Computed values

| Formula | Symmetry | Functional | Volume [Å³/atom] |
|---|---|---|---|
| Li6Pd2H7 | Fm-3m, cubic | PBEsol | 8.2 |
| K4Ca3LaMn8Sn4Sb4 | P4mm, tetragonal | r²SCAN | 27.5 |